DFT results

ordered In₀.₂₅Al₀.₇₅P (space group P4̄3m), Ti_Al, chemically ordered alloy
functional: r2SCAN
r_min(Ti–P), charge state q = +1: 2.41 Å
titanium displacement from the lattice site in the +1 charge state: 0.01 Å
r_min(Ti–P), charge state q = 0: 2.45 Å
titanium displacement from the lattice site in the 0 charge state: 0.01 Å
r_min(Ti–P), charge state q = -1: 2.48 Å
titanium displacement from the lattice site in the -1 charge state: 0.00 Å